DFT results

According to r2SCAN+rVV10, a 6-atom nickel cluster adsorbed on the α-cristobalite SiO₂(101) surface bearing 2.4 trimethylsiloxy and 2.4 OH groups per nm² (most stable of the structures adsorbed flat) (remark: may include a change of the surface itself; an atom lies within the surface; the flat form may be barely stable, or a saddle; the flat form isn't level) has a shortest Ni-Ni distance within the cluster of 2.23 Å, a shortest distance to a surface H atom of 1.82 Å, a net Bader charge on the cluster of 0.36 e, a net Hirshfeld spin moment on the cluster of 4.1 μB and an adhesion energy against the free cluster frozen in this shape (positive if bound) of 2.71 eV.
At the r2SCAN+rVV10 level, a 3-atom Ni cluster on Ir(111) (lowest flat-lying form) shows a shortest Ni-Ni distance within the cluster of 2.48 Å, a shortest distance to a surface Ir atom of 2.44 Å, a net Bader charge on the cluster of 0.77 e, a net Hirshfeld spin moment on the cluster of 2.7 μB and an adhesion energy against the free cluster frozen in this shape (positive if bound) of 8.90 eV.
According to GGA-PBEsol, a 4-atom Ni cluster on bare RuO2(110) (lowest flat-lying form) (remark: the program warned about an electronic state; the slab's magnetism may be an artefact) has a shortest Ni-Ni distance within the cluster of 2.24 Å, a shortest distance to a surface O atom of 1.86 Å, a net Bader charge on the cluster of 1.40 e, a net Hirshfeld spin moment on the cluster of 2.4 μB and an adhesion energy against the free cluster frozen in this shape (positive if bound) of 8.75 eV.